Simulation summary

1. AuBiOTe in P4/nmm, (102) face, outermost layer AuO, subsurface Te, from the bulk band edges: DFT-r2SCAN ionization potential 4.58 eV
2. In4Mg4Sr3 in Immm, (100) face, outermost layer In4Mg4Sr3, subsurface In4Mg4Sr3: DFT-r2SCAN outer atoms move out from slab middle (Mg) -0.11 Å
3. Hf3GeO8 in P-43m, point defect F(O), 4e position (0.7, 0.7, 0.7), grown under conditions most conducive to this defect: r2SCAN with HSE06 band edges formation energy with Fermi level at valence band top (charge +1) -3.01 eV
4. Zn4Ta2O9 in P-3c1, (0001) surface, ending in Zn over 3 O, from the bulk band edges: DFT-HSE06 ionization potential 7.00 eV
5. ScCa2SbO6 in P21/c, point defect W(Sb): DFT-HSE06 transition level above valence band (+1/0) 4.06 eV, transition level below conduction band (+1/0) 1.73 eV, transition level above valence band (0/-1) 4.60 eV, transition level below conduction band (0/-1) 1.18 eV
6. NiMn0.25Cu0.75F6 in R-3, random alloy: r2SCAN+U energy of formation -1.91 eV per atom
7. Sc2Te3 (scandium(III) telluride) in Fddd: r2SCAN+rVV10 states at Fermi level with spin-orbit coupling 0.018 per eV per atom
8. HfScCuS4 in Imma, point defect N(S), Wyckoff position 8h (0, 0.01, 0.25), at the chemical potential limit most favourable to the defect: r2SCAN with HSE06 band edges formation energy with Fermi level at valence band top (charge 0) 1.80 eV, formation energy with Fermi level at valence band top (charge -1) 1.82 eV
9. ordered Cd0.2Zn0.8Se in I-4m2, point defect Li(Cd): DFT-HSE06 (remark: further charges may be stable) transition level above valence band (0/-1) 0.08 eV, transition level below conduction band (0/-1) 2.03 eV
10. Ga7AlO12 in P-1, N on O's site, site 2i at 0.29 0.06 0.28, in the growth that favours it most: r2SCAN with HSE06 band edges formation energy with Fermi level at valence band top (charge +1) 1.77 eV, formation energy with Fermi level at valence band top (charge 0) 2.93 eV, formation energy with Fermi level at valence band top (charge -1) 4.79 eV
11. SnAg2TeSe2 in Cmc21, point defect V(Ag), at the defect's most favorable μ limit: r2SCAN+rVV10 with HSE06 band edges formation energy with Fermi level in mid gap 0.39 eV
12. LuAP perovskite, (001) face, outermost layer 2 O, subsurface O, from the bulk band edges: DFT-r2SCAN electron affinity 0.10 eV
13. diamond cubic silicon, (Au(Si) + Ge(Si)) complex: DFT-HSE06 (remark: another spin is within 0.1 eV) net spin moment (charge +1) 2 μB, net spin moment (charge 0) 3 μB, net spin moment (charge -1) 0 μB
14. Hf3Ba4O10 in I4/mmm, point defect V(Ba), 4e Wyckoff site, (x, y, z) = (0, 0, 0.3): DFT-HSE06 transition level above valence band (0/-1) 0.52 eV, transition level below conduction band (0/-1) 4.67 eV, transition level above valence band (-1/-2) 0.59 eV, transition level below conduction band (-1/-2) 4.60 eV
15. Sr3P14 in P21/c, point defect Ge(P), 4e position (0.38, 0.71, 0.73), grown under conditions most conducive to this defect: r2SCAN with HSE06 band edges formation energy with Fermi level at valence band top (charge +1) 0.24 eV, formation energy with Fermi level at valence band top (charge -1) 1.94 eV
16. Bi3Mg7N2 in Cmmm: r2SCAN+rVV10 layer thickness between outermost nuclei 9.61 Å, layer strain when freed -1.1 %, layer spacing in the crystal 12.46 Å, shortest contact between layers 3.79 Å
17. BeMgSe2 in I-42d, point defect Li(Mg): r2SCAN with HSE06 band edges (remark: further charges may be stable) transition level above valence band (0/-1) 0.78 eV, transition level below conduction band (0/-1) 2.87 eV
18. SmK3As2S8 in C2/c, (110) face, outermost layer a half-occupied layer of K, subsurface As: r2SCAN+rVV10 surface energy 0.45 J/m²
19. AuTa2 in P42/mnm, (100) face, outermost layer Au, subsurface 2 Ta: DFT-r2SCAN tensile surface stress averaged over directions 1.9 N/m
20. ordered Cd0.5Zn0.5Se in P-4m2, point defect In(Cd), at the defect's most favorable μ limit: r2SCAN+rVV10 with HSE06 band edges formation energy with Fermi level at valence band top (charge +1) -1.17 eV, formation energy with Fermi level at valence band top (charge 0) 0.66 eV
21. SnMnAgS4 in Imma, (011) face, outermost layer a half-occupied layer of Sn, subsurface Ag: DFT-r2SCAN outer atoms move out from slab middle (Sn) 0.02 Å
22. CaCuSF in P4/nmm, self-trapped hole: DFT-r2SCAN (remark: no self-trapped carrier was found) trapping energy 0.00 eV
23. GaTb3O6 in Cmc21, (010) face, outermost layer 2 O, subsurface O, from the bulk band edges: DFT-HSE06 (remark: 4f levels left out) electron affinity 2.41 eV
24. PaHCl2 in R3m: r2SCAN+rVV10 exfoliation energy 14.3 meV/Å², exfoliation energy 45 meV/atom, layer work function 3.73 eV, layer net moment 2 μB per formula unit
25. VAgF6 in P42/mcm, (102) face, outermost layer F, subsurface F and F, from the bulk band edges: DFT-r2SCAN electron affinity 6.83 eV
26. MoTmO4F in C2/m, point defect Mo(Tm): r2SCAN with HSE06 band edges (remark: further charges may be stable; 4f levels left out) transition level above valence band (+3/+2) 1.46 eV, transition level below conduction band (+3/+2) 3.76 eV, transition level above valence band (+2/+1) 2.31 eV, transition level below conduction band (+2/+1) 2.90 eV, transition level above valence band (+1/0) 3.14 eV, transition level below conduction band (+1/0) 2.07 eV
27. Mg2InSbN4 in Pmn21, Pm on In's site: r2SCAN with HSE06 band edges (remark: 4f levels left out) transition level above valence band (+1/0) 0.17 eV, transition level below conduction band (+1/0) 2.07 eV
28. Nd4Na5Si4O16F in I-4, point defect Mg(Nd): DFT-HSE06 (remark: further charges may be stable; 4f levels left out) transition level above valence band (0/-1) 1.03 eV, transition level below conduction band (0/-1) 5.29 eV
29. Ir3Ba2O9 in I23: DFT-r2SCAN states at Fermi level with spin-orbit coupling 0.49 per eV per atom
30. ZnP2O6 in Cc, (100) surface, ending in O over O, half a plane of O and P, from the bulk band edges: DFT-HSE06 electron affinity 4.64 eV
31. Ti4Fe3CaO12 in Im-3, neutral point defect V(O), O-rich regime: r2SCAN+U change of net moment 0.0 μB
32. beta-Ga2O3 in C2/m, C on O's site next to Li on Ga's site: DFT-HSE06 metastable transition level above valence band (+3/+2) 2.26 eV, metastable transition level below conduction band (+3/+2) 1.93 eV, metastable transition level above valence band (+2/+1) 3.68 eV, metastable transition level below conduction band (+2/+1) 0.51 eV